## In4N3P (space group P3m1), substitutional tin impurity at the indium site (SnIn) (site 2 of 4), site fraction 1/16
r2SCAN meta-GGA results
substitution energy E_sub: 0.82 eV

## SrZn (space group Pnma), neutral zinc vacancy (VZn), supercell of 32 atoms, under strontium-rich conditions
r2SCAN+rVV10 results
E_f: 0.42 eV